crystal; system; theory; remark; result
OH-terminated α-cristobalite SiO2(101) with 4.9 OH nm⁻² as single silanols; reaction O-H* + BCl3 + pyridine → O-BCl2* + pyridine·HCl (first ligand exchange), 1.63 nm² supercell; r2SCAN+rVV10; -; "zero-point correction to the co-adsorption energy of both molecules before reaction 0.12 eV; zero-point correction to the reaction energy (from the separated reactants to the separated products) -0.04 eV"
regular Si atom (as a self-trapping site) near the interface of SiO2 on Si(001); 4.0 Å into the amorphous SiO2 from interface 2, at a site bonded to 4 O, Fermi level at the VBM of Si; r2SCAN meta-GGA; "one site in one model; not checked against measurements"; formation energy from the neutral site as built (charge 0) 0.00 eV
corundum (Al2O3); Re substitutional on Al (Re(Al)), spin state with total moment 3 μB for defect charge +1 and 2 μB for defect charge 0; r2SCAN meta-GGA; such values missed their lab check; "relaxation energy (charge +1, from the geometry of charge 0) 1.07 eV; Huang Rhys factor (charge +1, from the geometry of charge 0) 12; effective phonon energy (charge +1, along the +1/0 configuration coordinate) 77 meV; relaxation energy (charge 0, from the geometry of charge +1) 1.05 eV; Huang Rhys factor (charge 0, from the geometry of charge +1) 12; effective phonon energy (charge 0, along the +1/0 configuration coordinate) 75 meV"
amorphous In-Ga-Zn-O (In:Ga:Zn = 1:3:6); "Zn atom (with a share of the trapped electrons; neighbours O at 1.97, 2.08 and 2.19 Å; nearest metal Ga at 2.56 Å; 1.3 Å from the defect) at an O vacancy (charge 0; the missing O was bonded to 1 Ga and 2 Zn; nearest metals Zn at 1.3 Å, Ga at 1.6 Å, Ga at 2.8 Å, Zn at 2.9 Å and Zn at 3.4 Å)"; HSE06 on r2SCAN geometries; "such values missed their lab check; a learned potential made the glass"; "quadrupole coupling C_Q of ⁶⁷Zn -23.2 MHz; field-gradient asymmetry η 0.59"
the reaction RhCl3* → RhCl2* + Cl* on Al/Rh-terminated RhAl(110) precovered with 7.9 CH3 per nm²; 1.01 nm² cell; rev-vdW-DF2; "this method missed its lab check on clean surfaces' barriers; an adsorbed state may be short-lived"; activation barrier from the adsorbed reactant 0.49 eV
amorphous In-Ga-Zn-O (In:Ga:Zn = 1:3:2); "In atom (bonded to 6 O; 3.52 Å from the defect) at interstitial H (charge +1; as a hydroxyl; nearest metals Ga at 2.5 Å, Ga at 2.5 Å, Ga at 3.3 Å, Zn at 3.4 Å and Ga at 3.5 Å)"; r2SCAN meta-GGA; "such values missed their lab check, which had only other elements; a learned potential made the glass"; "quadrupole coupling C_Q of ¹¹⁵In 377 MHz; field-gradient asymmetry η 0.33"
hydroxylated anatase TiO2(001) at a terminal-OH coverage of 4.7 per square nanometre; "band of the bend of OH bonded to Ti (mixed with the Ti-O stretch of OH bonded to Ti; the 4th highest in wavenumber of 4 such; one mode per cell), cell area 1.3 nm²"; r2SCAN+rVV10; "not checked against measurements; the real surface's full reconstruction is left out; less sure, as it couples to atoms that were held"; infrared intensity (per cell, field normal to the surface) 1.2 km/mol
aqueous Si-Si cleavage reaction between HF and the Si(SiH3)(OH)2-SiH3 cluster model of silicon; microsolvated by 2 extra waters, 1 mol/L etchant, associative route; PBE0-D3(BJ)/SMD//B3LYP-D4; this method missed its lab check; "Gibbs energy barrier at 25 °C (largest rise from the reactants or any minimum reached first) 82.4 kJ/mol; log10 of the Eyring rate per bond in s⁻¹ (25 °C, 1 mol/L of etchant) -1.6"
unpassivated clean InAs(110) surface; "reaction PH3(g) → PH2* + H* (dissociative adsorption; PH2 goes to the In atom and H to the As atom) at two bonded surface atoms (bare In and bare As), 1.57 nm² surface cell"; RPBE//r2SCAN+rVV10; not checked against measurements; "adsorption energy before reaction (negative if bound) -0.15 eV; reaction energy (from the separated reactants to the product) 0.05 eV"
β-Si3N4(0001) with 6.0 NH2 and 6.0 NH per nm², then modified (NH2 replaced by F: 0.7 per nm²); recoil ejection of SiF from the surface, one run with SiF recoiling as a unit at an initial 21.81 eV along the outward normal, bound to the surface by 3 Si–N bonds, its Si starting 2.32 Å below the uppermost atom, 1.50 nm² supercell at 0 K; r2SCAN molecular dynamics; -; "kinetic energy of the SiF along the normal (at 5.73 fs) 19.32 eV; kinetic energy of the SiF along the normal (at 11.62 fs) 14.94 eV; kinetic energy of the SiF along the normal (at 18.99 fs) 10.32 eV; kinetic energy of the SiF along the normal (at 27.11 fs) 7.41 eV; kinetic energy of the SiF along the normal (at 37.54 fs) 5.25 eV; kinetic energy of the SiF along the normal (at 47.81 fs) 3.89 eV"
bare Co(0001); "surface Co atom (bonded to 9 Co, and to O of the adsorbate; 0.1 Å above the adsorbate-free surface's top heavy atom; one of 3 alike) beside intact adsorbed CF3COOH, coverage 1.19 per nm²"; r2SCAN ΔSCF on r2SCAN+rVV10 geometries; "its lab check passed, but had no case like this; its calibration, in a metal, may not carry over; about the mean of a spin-split line"; core-level Co 2p3/2 binding energy (from the Fermi level, calibrated to one measured line) 778.27 eV
a shorted capacitor of polar (Pca21) ZrO2 (001) between W(110) electrodes; 8 cation planes thick, bcc W strained to fit the film, abrupt single-domain model, polarization counted from cubic fluorite, with 1 O removed for each outermost cation at its top interface, at the top electrode; PBEsol on r2SCAN+rVV10 geometries; "the same calculation in r2SCAN+rVV10 missed its lab check; includes any change in the interface's bonding"; change in the electron barrier on polarization switching (pointing away from the electrode minus toward it) 0.66 eV